Simulation summary

monoclinic Ca6SeTeS4 in C2 / PET-OMat-S (machine-learned potential) / V/N 25.4 Å3/atom
orthorhombic AlW5Ta6 in Immm / PET-OMat-S (machine-learned potential) / V/N 17.1 Å3/atom
orthorhombic ordered In0.75Al0.25As in Amm2 / PET-OMAD-S (machine-learned potential) / V/N 26.8 Å3/atom
monoclinic AcLi3AsP in C2/m / HISS / V/N 19.6 Å3/atom
orthorhombic Ir4MnTa3 in Cmmm / GGA-PBEsol / V/N 15.0 Å3/atom
monoclinic ordered Al0.5In0.5N in Cm / r²SCAN / V/N 12.9 Å3/atom
orthorhombic AlRu4Ge5 in Amm2 / GGA-PBEsol / V/N 14.1 Å3/atom
Sc4Cu2ZnAl in R-3m / PET-MAD-S 1.6 (machine-learned potential) / V/N 18.0 Å3/atom